{"compound": "In2Cu2AuNi", "space_group": "P3m1, No. 156", "method": "LDA", "density of electronic states g(E) within roughly 0.2 eV on either side of the Fermi level [states/eV per atom]": 0.289}
{"compound": "B2 rhodium aluminide(110) surface", "space_group": "Pm-3m, No. 221", "system": "10.6 Å film", "method": "optB88-vdW", "density of electronic states g(E) within roughly 0.2 eV on either side of the Fermi level [states/eV per atom]": 0.373}
{"compound": "Bi2LuO4Cl", "space_group": "P4/mmm, No. 123", "system": "neutral vacant Cl site (Va_Cl), 32-atom cell, from the pure elements", "method": "PBE", "formation energy E_f [eV]": 3.06}
{"compound": "rhombohedral cadmium metastannate", "method": "SCAN", "theoretical widest gap in the density of states around EF [eV]": 1.862, "theoretical energy gap between occupied and unoccupied states [eV]": 1.862, "lab value": "band gap = 3.07 eV (ilmenite)"}
{"compound": "VTiCN", "space_group": "R3m", "system": "(11-20) surface, 7.4 Å film", "method": "PBE", "density of electronic states g(E) within roughly 0.2 eV on either side of the Fermi level [states/eV per atom]": 0.550}
{"compound": "Zn2HgCdSe2S2", "space_group": "Pm, No. 6", "method": "PBEsol", "mass density [g/cm^3]": 5.859, "average nearest-neighbor distance [Å]": 2.417, "a [Å]": 6.984, "length of lattice vector b [Å]": 4.044, "lattice constant c [Å]": 7.074, "conventional-cell β [deg]": 109.2}
{"compound": "Ga3Al2BAsSb5", "space_group": "Cm", "method": "LDA", "mass density [g/cm^3]": 5.285, "average nearest-neighbor distance [Å]": 2.448, "a [Å]": 21.48, "length of lattice vector b [Å]": 4.130, "lattice constant c [Å]": 7.182, "conventional-cell β [deg]": 109.2}
{"compound": "tetragonal zinc fluoride", "method": "r²SCAN", "theoretical widest gap in the density of states around EF [eV]": 4.281, "theoretical energy gap between occupied and unoccupied states [eV]": 4.281, "lab value": "band gap = 7.0 eV"}
{"compound": "zinc-blende aluminum phosphide", "method": "r²SCAN", "theoretical electronic band gap [eV]": 1.92, "lab value": "band gap = 2.5 eV (0 K)"}
{"compound": "Mo3InTe3", "space_group": "P63/m", "system": "Pb substituting for In, 1 in 4", "method": "PBEsol", "ΔE_sub [eV]": 0.48}
{"compound": "MgSn5O6", "space_group": "Cm", "system": "sheet, 2 layers", "method": "HSE03", "remark": "doubtful", "E_vac − E_CBM [eV]": 3.13}
{"compound": "ZnMgO2", "space_group": "C2/m, No. 12", "method": "PBE", "minimum atomic pair distance r_min [Å]": 2.124}
{"compound": "NiCoFeMn", "space_group": "Pmm2, No. 25", "method": "LDA", "magnetic moment per atom [μB per atom]": 0.95, "lab value": "NiCoFeMn (fcc, Fm-3m): saturation moment per atom = 0.19 μB (as-cast, not at 0 K)"}
{"compound": "HZO(100) surface", "space_group": "Pmmn, No. 59", "system": "5.4 Å film", "method": "HSE06@PBE", "theoretical electronic band gap [eV]": 4.41}
{"compound": "murashkoite (iron monophosphide)", "system": "(100) facet, 10.2 Å film", "method": "r²SCAN", "remark": "not the ground state; doubtful: it includes the strain energy of another functional's geometry", "surface energy σ [J/m²]": 2.44}
{"compound": "AlGa2InSb4", "space_group": "R3m, No. 160", "system": "neutral Al interstitial (Al_i), 32-atom cell", "method": "PBEsol", "maximum change in position of a host atom [Å]": 2.687}
{"compound": "In2Sc2YN5", "space_group": "R3m, No. 160", "system": "neutral antisite Y on the Sc sublattice (Y_Sc) (site 2 of 2), 30-atom cell", "method": "HSE06", "theoretical widest gap in the density of states around EF [eV]": 1.784, "theoretical energy gap between occupied and unoccupied states [eV]": 1.784}
{"compound": "ZnCuO2", "system": "(110)-oriented slab, about 8 Å thick ({110} on the underlying tetragonal axes), with Pb for the outermost Cu", "method": "r²SCAN", "E_vac − E_VBM [eV]": 4.79}
{"compound": "GaIn3S6", "space_group": "R3, No. 146", "system": "neutral Xe interstitial (Xe_i), 30-atom cell, from the pure elements", "method": "r²SCAN", "remark": "doubtful: it includes the strain energy of another functional's geometry", "formation energy E_f [eV]": 4.15}
{"compound": "Pb2Ge2TeSe3", "space_group": "Cm, No. 8", "method": "PET-MAD-S 1.6 (machine-learned potential)", "GH [GPa]": 9.94, "Hill-averaged Young's modulus [GPa]": 25.99, "highest phonon frequency at q = 0 for the cell used in the calculation [cm^-1]": 178.5, "ΔH_mix relative to Ge4TeSe3 (R3m) and Pb4TeSe3 (R3m) [meV per atom]": -2.726, "Poisson's ratio (Hill)": 0.308, "polycrystalline P-wave velocity [km/s]": 2.350}
{"compound": "WMo2S6", "space_group": "Cm, No. 8", "method": "LDA", "V/N [Å³ per atom]": 16.9}
{"compound": "copper indium oxide", "space_group": "P3m1, No. 156", "method": "r²SCAN", "density of electronic states g(E) within roughly 0.2 eV on either side of the Fermi level [states/eV per atom]": 0.407, "avg. Fermi velocity vF [10⁵ m/s]": 1.945}
{"compound": "HfSSe", "system": "2D sheet, under +2.4% of biaxial strain in its plane", "method": "PBE", "remark": "doubtful", "E_vac − E_VBM [eV]": 6.04}
{"compound": "AlRu2Ta", "space_group": "P4/mmm, No. 123", "method": "PBE", "density of electronic states g(E) within roughly 0.2 eV on either side of the Fermi level [states/eV per atom]": 0.227, "avg. Fermi velocity vF [10⁵ m/s]": 4.868}